With one-shot HSE06 on r2SCAN+rVV10 orbitals and geometries, we obtain for a free-standing (011) film of 10 cation layers cut from polar orthorhombic (Pca21) ZrO2 (polar axis c, bare, faces named by its polarization as cut) (remark: not checked against measurements; the film left that phase as it relaxed, and what it became depends on the search) a surface excess energy per unit area relative to the parent crystal, averaged over both sides of 1.205 J/m2 and a ΔE_tot w.r.t. the bulk P21/c phase of 346.8 meV per cation.
Calculations on the gas-phase reaction TeH(SiH3) → Te + SiH4 with PBE0-D3(BJ) (remark: not checked against measurements; spin-orbit coupling is treated only roughly) yield a reaction enthalpy ΔHr at T = 298 K of 166.3 kJ/mol and a ΔS_rxn at 298 K and 1 bar of 90 J/(mol K).
With PBE0-D3(BJ), we obtain for the gas-phase reaction Nb(CH3)3Cl2 → Nb(CH2)(CH3)Cl2 + CH4 (remark: the same calculation in ωB97M-V missed its lab check on main-group barriers) an enthalpy of activation at 298 K for a single step of 140.4 kJ/mol and an activation entropy at 298 K and 1 bar (one step) of -2 J/(mol K).
Calculations on the pre-reaction complex for the gas-phase abstraction reaction HfI4 + H → HfI3 + HI (doublet) with ωB97X-D3(BJ) yield an entropy difference ΔS vs. free reactants (298 K, 1 bar) of -73.7 J/(mol K), an internuclear distance R(Hf–H) of the additional bond between the two reactant fragments of 1.99 angstrom, a Mayer bond order of the extra hafnium–hydrogen bond connecting the two reactant fragments of 0.50, a net Hirshfeld charge on the first reactant moiety of 0.03 e and a net spin population (α − β) on the first reactant moiety of 0.72.
With r2SCAN with half a core hole, we obtain for the mean spectrum of 8 random O atoms in amorphous InGaZnO4 (cooled at 270 K/ps) (defect-free, quenched sample 3, 1 eV broadening, energy scale calibrated to ZnO's measured peak) (remark: not checked against measurements; a learned potential made the glass) a maximum cross section σ_max of the sole O K-edge absorption peak of 0.97 Mb.
Calculations on v_N in gallium nitride (GaN) (charge +3, atom: Ga with 3 N at 1.87 Å, 2.3 Å from the defect) with r2SCAN ΔSCF (remark: such values missed their lab check, which had only other elements) yield a Ga 2p BE shift vs. pristine crystal of 1.96 eV, an initial-state component of the gallium 2p XPS chemical shift, referenced to the defect-free host of 2.08 eV and a core-hole screening component of the gallium 2p XPS chemical shift vs. the defect-free crystal of -0.12 eV.
With r2SCAN-D4/SMD//B3LYP-D4, we obtain for the process HF + GeHF(SiH3)2 → GeF2(SiH3)2 + H2 in the aqueous phase (undissociated molecules at 1 mol/L in pure water, no explicit solvent) (remark: checked against only a few measurements; the continuum hydrates HF too weakly) a ΔrG(25 °C) of -49.5 kJ/mol.
With LAK + Landauer transport, we obtain for the fcc Ir(111) / Ti-terminated C49 TiSi2(010) junction (listed from the bottom up, matched at 12:6 surface cells, strained by up to 2.1%, each crystal's close-packed rows turned from the last one's by 14°) (remark: the same calculation in r2SCAN missed its lab check on sharp joins of pure metals; an idealized interface; may not be converged) a resistance–area product (RA) of 7.58 fΩ m², a R̄ (incident from bottom Ir) of 94.8 %, an averaged electron reflection probability from the overlying TiSi2 side of 54.0 % and a Landauer–Büttiker conductance per unit area of 0.09811 ×10¹⁵ S/m².
With LAK + Boltzmann transport with a constant relaxation time, we obtain for Lu5Au2Te2 (Cmce, no. 64) (r2SCAN structure, axes b < c < a) (remark: the same calculation in r2SCAN missed its lab check on Hall coefficients for a constant mean free path; without dispersion, so weakly bound layers or chains may lie too far apart; so anisotropic that a polycrystal's value can lie far from the mean) a low-field ordinary Hall constant at 295 K for a field applied along the a direction (positive if hole-like) of 1.43 ×10⁻¹⁰ m³/C, an ordinary RH at 295 K (H ∥ b, low-field limit, negative if electron-like) of -11.8 ×10⁻¹⁰ m³/C, a low-field ordinary Hall coeff. (295 K, B ∥ c, n-type negative) of 12.7 ×10⁻¹⁰ m³/C and an ordinary Hall coefficient R0 in the weak-field limit at 295 K, averaged over directions (negative for electron-like carriers) of 0.750 ×10⁻¹⁰ m³/C.
With PBE0-D3(BJ)/SMD//B3LYP-D4, we obtain for the aqueous oxidation of the Si-Si bond of Si(AsH2)(SiH3)(OH)-SiH3 (a cluster model of silicon with arsenic) by peracetic acid (3 further explicit waters, etchant at 1 mol/L, multistep oxidation) (remark: this method missed its lab check; the change with temperature is unreliable) a base-10 logarithm of the per-bond Eyring rate in s⁻¹ at 80 °C and an etchant concentration of 1 mol L⁻¹ of -0.1.
Calculations on the reaction Si-O + H2 → Si-H + H-O of one molecule with one Si-O bond in porous OSG low-k dielectric (SiCOH) with Si:CH3 = 3:2 (represented by Si27C18O45H54) (at one 1.63 Å bond picked as typical, with the attacked Si bonded to 3 O and 1 C, and the leaving O to 2 Si at an angle of 133° to the bond) with transition-state theory on r2SCAN+rVV10 (remark: not checked against measurements; the glass is a bond-switching model; no tunnelling or back reaction) yield a log₁₀(k0/s⁻¹) at 25 °C, with the zero-point term absorbed into the prefactor k0 of 10.2, a base-10 logarithm of the unimolecular rate constant in s⁻¹ for reaction of the pre-reactive complex at 400 °C of -10.6, a log10 of the reaction rate per bond in s⁻¹ at 400 °C, in equilibrium with the gas at 1 bar of -14.0, a log₁₀(k0/s⁻¹) at 400 °C, with the zero-point term absorbed into the prefactor k0 of 10.1, a base-10 logarithm of the unimolecular rate constant in s⁻¹ for reaction of the pre-reactive complex at 900 °C of -1.9 and a log10 of the reaction rate per bond in s⁻¹ at 900 °C, in equilibrium with the gas at 1 bar of -5.2.
With PBEsol, we obtain for the rutile phase of TiO2 ((100) film at +2% biaxial strain, space group Pnn2, the ideal rutile cell's axes) (remark: the same calculation in PBEsol on the r2SCAN+rVV10 structure missed its lab check) an a-axis high-frequency permittivity ε∞ of 7.10, a b-axis optical permittivity of 7.41 and a c-axis electronic dielectric constant of 8.26.
Calculations on an isolated Ca⁰–Ir⁰ atom pair (lowest electronic state found, relative to the separate atoms) with scalar-relativistic Hartree-Fock (remark: not checked against measurements; lacks spin-orbit coupling, which matters here) yield a two-body interaction energy at 1 Å separation of 144.4 eV, a two-body interaction energy at 1.1 Å separation of 90.72 eV, a two-body interaction energy at 1.2 Å separation of 57.43 eV, a two-body interaction energy at 1.3 Å separation of 36.28 eV, a two-body interaction energy at 1.4 Å separation of 22.84 eV and a two-body interaction energy at 1.5 Å separation of 14.47 eV.
With optB86b-vdW on r2SCAN geometries, we obtain for Co_Ta in tantalum carbide (TaC) (Fm-3m, no. 225) (remark: not checked against measurements) a Co impurity formation energy, referenced to bulk Co and bulk Ta of 3.48 eV.
With optB88-vdW//rev-vdW-DF2, we obtain for the cyclo[CH(SiI3)CHCHCHCH] ring on the Ru/Si termination of CsCl-type RuSi(110) (remark: the same calculation in rev-vdW-DF2 missed its lab check on binding energies) a harmonic-oscillator adsorption free energy at 10 Pa, 200 °C of 0.05 eV, a harmonic-oscillator adsorption free energy at 10 Pa, 300 °C of 0.38 eV and a harmonic-oscillator adsorption free energy at 10 Pa, 400 °C of 0.70 eV.
Calculations on an isolated Mo⁰–Au⁰ atom pair (lowest electronic state found, relative to the separate atoms) with scalar-relativistic LDA (remark: not checked against measurements) yield a two-body interaction energy at 0.8 Å separation of 697.7 eV, a two-body interaction energy at 0.9 Å separation of 417.2 eV, a two-body interaction energy at 1 Å separation of 254.7 eV, a two-body interaction energy at 1.1 Å separation of 158.1 eV, a two-body interaction energy at 1.2 Å separation of 99.24 eV and a two-body interaction energy at 1.3 Å separation of 62.62 eV.
Calculations on CH2CHC(ads) → CHCHC(ads) + H(ads) on TiSi(210) (Si termination, b < c < a setting) with r2SCAN+rVV10//rev-vdW-DF2 (remark: not checked against measurements) yield a reaction energy at infinite separation of the adsorbed species of 0.13 eV.
With harmonic transition-state theory on rev-vdW-DF2, we obtain for the reaction Al(CH3CH(CH2)CH3)2(N(CH3)2)* → Al(CH3CH(CH2)CH3)2* + N(CH3)2* on Al-terminated Al3Ti(110) (remark: this method missed its lab check on barriers) a log₁₀ of the forward rate constant kf (s⁻¹) at 200 °C of 5.0, a log₁₀ of the forward rate constant kf (s⁻¹) at 300 °C of 6.5, a log₁₀ of the forward rate constant kf (s⁻¹) at 400 °C of 7.6, a log10 of the reverse reaction rate per site in s⁻¹ at unit coverages and 300 °C of 5.2 and a log10 of the fraction of gas-phase collisions with the surface that lead to reaction at 300 °C of 0.0.
With r2SCAN+rVV10, we obtain for a surface O atom (bonded to Si, and to Mo of the adsorbate; 0.4 Å below the adsorbate-free surface's top heavy atom) beside the adsorbed product of the step O-H* + Mo(NtBu)2(NMe2)2 → O-Mo(NtBu)2(NMe2)* + HNMe2 on α-cristobalite SiO2(101) with 4.9 Q³ silanols/nm² (coverage 0.61 per nm²) (remark: the product may have lower forms) an interatomic distance between bonded O and Si atoms of 1.60 angstrom and an O(surface)-Mo(adsorbate) bond distance of 1.92 angstrom.
With ωB97M-V//ωB97X-D3(BJ), we obtain for the ZrCl2⁺ + O dissociation pathway of isolated ZrOCl2⁺ (remark: not checked against measurements) a dissociation energy D_0 of 4.14 eV.
Calculations on interstitial Fe in 4H-SiC (P63mc) (net spin 3 μB at charge +1 and 2 μB at charge 0, in a metastable form at charge 0) with HISS yield a ΔQ (+1/0) of 0.95 amu^½ Å and a maximum ionic displacement between the +1 and 0 charge states of 0.08 angstrom.
Calculations on the reaction Mn* + 2 Cl* + Hhfac(g) → Mn vacancy + MnCl(hfac)(g) + HCl(g) at a top Mn atom (originally bonded to 5 Cl) on MnCl2(10-14) (1.58 nm² cell) with r2SCAN+rVV10 (remark: this method missed its lab check on which materials etch) yield a net reaction energy per atom removed of 2.63 eV.
With PBEsol, we obtain for Pt on Co's site next to a vacancy of Co in fluorite-type CoSi2 (Fm-3m) (in the lowest form on its migration path) (remark: a rival form or path lies close; not checked against measurements) a P_min, lowest principal value of the elastic dipole tensor Pij (P > 0 for expansion) of 4.5 eV, a median of the three elastic dipole tensor eigenvalues (positive when the crystal tends to expand) of 5.2 eV and a largest principal value of the elastic dipole tensor (positive for lattice expansion) of 5.4 eV.
Calculations on the reaction SiFCH3* → SiCH3* + F* on Ni/Si-terminated NiSi(111) with RPBE//rev-vdW-DF2 yield an energy barrier for the surface reaction from the adsorbed initial state of 0.69 eV.
Calculations on the monoanion [PtCl3(OH)2(H2O)]⁻ in water solution (octahedral, singlet) with ωB97M-V/SMD//B3LYP-D4 with 12 explicit outer waters (remark: a species may have a lower form) yield a net IAO charge on the outer-sphere waters of -0.14 e.
Calculations on bond cleavage in gaseous ReO(OH)⁻ yielding Re(OH)⁻ and a neutral O atom with ωB97M-V//ωB97X-D3(BJ) (remark: not checked against measurements) yield a dissociation energy D_0 of 7.52 eV.
Calculations on the model's only Al atom bonded to three N and one H in the Al0.25Ga0.75N in a stack of Si3N4 on the polar faces of Al0.25Ga0.75N with PBEsol on HSE06 geometries (remark: atoms' shifts narrowly missed their lab check; one small model of the interface; the frozen core made Al's shifts 12% off in test molecules) yield an initial-state Al 2p binding-energy shift (relative to the mean line inside the Al0.25Ga0.75N) of -0.23 eV.
Calculations on the Σ13 (111) twist grain boundary in fcc Cu with r2SCAN yield a r_void,max (void center to nearest nucleus) of 1.81 angstrom.
Calculations on Ca-doped polar orthorhombic ZrO2 (Pca2₁) with Ca on 3.12% of cation sites and charge-compensating vacancies on 1.56% of O sites (clamped to the polar phase's (111) plane at -2% biaxial strain, in its own lowest orientation, one quasi-random Zr31CaO63 cell) with HSE06 on r2SCAN+rVV10 geometries (remark: not checked against measurements) yield a highest occupied electronic level measured from that of the polar Pca2_1 film, with energies lined up at the anions of 0.00 eV and a conduction band edge relative to that of the polar Pca21 film, with levels aligned at the anions of 0.00 eV.
With rev-vdW-DF2, we obtain for the reaction Me-amd* + O* → CH3NC(CH3)NCH2* + OH* on Ru(10-11) (Me-amd: N,N'-dimethylacetamidinate) a length of the breaking C-H bond in the transition state of 1.46 angstrom, a hydrogen-oxygen distance in the activated complex (bond being formed) of 1.24 angstrom, an absolute value of the transition-state imaginary frequency, frozen slab of 1503 1/cm, a Bader charge on the adsorbate in the transition state (net) of -1.36 e and a zero-point energy correction to the forward activation energy of -0.19 eV.
Calculations on *CH3C(CH3)OH → *CH3C(CH3)O + *H over Ir(111) with harmonic transition-state theory on optB88-vdW//rev-vdW-DF2 (remark: the same calculation in rev-vdW-DF2 missed its lab check on barriers) yield a log₁₀ of the forward rate constant kf (s⁻¹) at 200 °C of 6.9, a log₁₀ of the forward rate constant kf (s⁻¹) at 300 °C of 8.0, a log₁₀ of the forward rate constant kf (s⁻¹) at 400 °C of 8.7 and a log10 of the reverse reaction rate per site in s⁻¹ at unit coverages and 300 °C of 6.5.
With RPBE on r2SCAN geometries, we obtain for interstitial Ge (Ge_i) diffusion in molybdenum disilicide (MoSi2) (I4/mmm, no. 139) (remark: not checked against measurements; may not be converged with the cell's size; a lower, disordered structure isn't counted) an E_sol of Ge at the highest saddle point (μ_Ge = E_bulk) of 6.58 eV.